Computed values

| compound | symmetry | case | functional | cell volume per atom [A^3/atom] |
|---|---|---|---|---|
| Ru3HgC | Pm-3m | -1% uniaxial strain along [110] | PBE | 13.7 |
| Li2Fe2PAs | P4mm, #99 | biaxially strained by +1% in the (110) plane | MACE-MPA-0 (machine-learned potential) | 14.1 |
| BaSnO2Se | P4/mmm | - | PBE+D3(BJ) | 19.6 |
| PdPtSbBi | P3m1, #156 | - | PBE | 22.8 |